transition-state theory on rev-vdW-DF2//r²SCAN+rVV10 run on bare (100) face of TiN, reaction [C6H6N]* + TiI4 → I* + [C6H6N]TiI3* at a full inhibitor layer of aniline (bound by aniline → C6H6N* + ½ H2; 4.5 per nm²), 1.78 nm² cell, gas at 10 Pa (remark: not checked against measurements; a higher saddle may lie on the way; from a constrained structure, not a true saddle; with estimated vibrations) finished: Arrhenius activation energy of the reaction from the adsorbed state at 400 °C = 2.39 eV, log10 of the forward rate constant from the adsorbed state (s⁻¹) at 400 °C = -5.6, log10(forward TOF / s⁻¹) at 400 °C, without the back reaction = -16.8
transition-state theory on optB88-vdW//r²SCAN+rVV10 run on bare Cu(111), reaction TiI4 → TiI3* + I*, 0.88 nm² cell, gas at 10 Pa (remark: r2SCAN+rVV10 missed its lab check on sticking probabilities) finished: Arrhenius activation energy of the reaction from the adsorbed state at 250 °C = 0.16 eV, log10 of the forward rate constant from the adsorbed state (s⁻¹) at 250 °C = 10.9, log10(k_rev/s⁻¹) at 250 °C = 9.9, log10(forward TOF / s⁻¹) at 250 °C, without the back reaction = 4.0
transition-state theory on optB88-vdW//r²SCAN+rVV10 run on methylated amorphous SiO2 (a model of SiOCH), with 2.8 Si-CH3 and 1.4 OH per nm², carrying the product of O-H* + MoCp2H2 → O-MoH2(C5H5)* + CpH, reaction MoH2(C5H5)* + H2 → MoH3(C5H5)* + H* (with that H on an atom that held the fragment), 1.45 nm² cell, gas at 10 Pa (remark: not checked against measurements; one patch of a glass that a learned potential made; the slab may have a lower form; with estimated vibrations) finished: Arrhenius activation energy of the reaction from the adsorbed state at 250 °C = 1.49 eV, log10 of the forward rate constant from the adsorbed state (s⁻¹) at 250 °C = -1.0, log10(forward TOF / s⁻¹) at 250 °C, without the back reaction = -10.3
transition-state theory on rev-vdW-DF2//r²SCAN+rVV10 run on pristine W(110), reaction MoO2Br2 → MoO2Br* + Br* at a full inhibitor layer of butanethiol (bound by BuSH → C4H9S* + ½ H2; 6.1 per nm²), 1.48 nm² cell, gas at 10 Pa (remark: not checked against measurements; from a constrained structure, not a true saddle; the adsorbed precursor is ionized, so this holds only at about one per cell; the inhibitors move aside, over an unknown barrier; the top may be a constrained point on the way into the layer; with estimated vibrations) finished: Arrhenius activation energy of the reaction from the adsorbed state at 400 °C = 3.12 eV, log10 of the forward rate constant from the adsorbed state (s⁻¹) at 400 °C = -11.2
transition-state theory on r²SCAN+rVV10 run on amorphous HfO₂ surface with an OH density of 6.7 nm⁻², reaction O-[C6H12BO2]* + HfCl4 → O-HfCl3* + [C6H12BO2]Cl at a full inhibitor layer of pinacolborane (bound by HBpin + H* → BC6H12O2* + H2; 3.3 per nm²), 1.19 nm² cell, gas at 10 Pa (remark: not checked against measurements; a surface atom is drawn up, over an unknown barrier; an unconfirmed saddle; includes a rearrangement of the surface; one patch of a glass that a learned potential made; other bonds change too; the top may be a constrained point on the way into the layer; with estimated vibrations) finished: Arrhenius activation energy of the reaction from the adsorbed state at 250 °C = 1.45 eV, log10(ν / s⁻¹) of the reaction out of the adsorbed state at 250 °C = 11.4, log10 of the forward rate constant from the adsorbed state (s⁻¹) at 250 °C = -2.5, log10(k_rev/s⁻¹) at 250 °C = 3.1, log10 of the fraction of impinging molecules that react at 250 °C = -15.9
transition-state theory on r²SCAN+rVV10 run on Ru(0001), with a quarter layer of O in hcp hollows (2×2), reaction [C4H9S]* + MoO2Cl2 → Cl* + [C4H9S]MoO2Cl at a full inhibitor layer of butanethiol (bound by BuSH → C4H9S* + ½ H2; 5.7 per nm²), less one molecule per cell,, 1.76 nm² cell, gas at 10 Pa (remark: not checked against measurements; from a constrained structure, not a true saddle; the reference layer relaxed to a lower form; the top may be a constrained point on the way into the layer; with estimated vibrations) finished: Arrhenius activation energy of the reaction from the adsorbed state at 400 °C = 0.55 eV, log10(ν / s⁻¹) of the reaction out of the adsorbed state at 400 °C = 12.8, log10 of the forward rate constant from the adsorbed state (s⁻¹) at 400 °C = 8.7, log10(k_rev/s⁻¹) at 400 °C = 9.2, log10 of the fraction of impinging molecules that react at 400 °C = -6.6
transition-state theory on r²SCAN+rVV10 run on OH-covered wurtzite CoO(0001) (5.7 bridging OH/nm²) as a model for the native oxide on Co, reaction [C4H9O3P]H* + MoCl5 → [C4H9O3P]MoCl4* + HCl at a full inhibitor layer of butylphosphonic acid (bound by BuPO3H2 → PC4H10O3* + H*; 2.8 per nm²), 1.40 nm² cell, gas at 10 Pa (remark: not checked against measurements; an unconfirmed saddle; its electronic state is in doubt; with estimated vibrations) finished: Arrhenius activation energy of the reaction from the adsorbed state at 400 °C = 0.73 eV, log10(ν / s⁻¹) of the reaction out of the adsorbed state at 400 °C = 13.2, log10 of the forward rate constant from the adsorbed state (s⁻¹) at 400 °C = 7.8, log10 of the fraction of impinging molecules that react at 400 °C = 0.0
transition-state theory on ωB97M-V//r²SCAN+rVV10 run on hydroxylated monoclinic ZrO2(-111), with 4.5 bridging OH per nm², reaction O-H* + Zr(NMe2)4 → O-Zr(NMe2)3* + HNMe2 (Zr(NMe2)4 = tetrakis(dimethylamido)zirconium) at a full inhibitor layer of butanethiol (bound by BuSH + OH* → C4H9S* + H2O; 3.0 per nm²), less one molecule per cell,, 1.33 nm² cell, gas at 10 Pa (remark: not checked against measurements; an unconfirmed saddle; other bonds change too; with estimated vibrations) finished: Arrhenius activation energy of the reaction from the adsorbed state at 250 °C = 0.45 eV, log10 of the forward rate constant from the adsorbed state (s⁻¹) at 250 °C = 8.7, log10(k_rev/s⁻¹) at 250 °C = 9.7, log10 of the fraction of impinging molecules that react at 250 °C = -0.2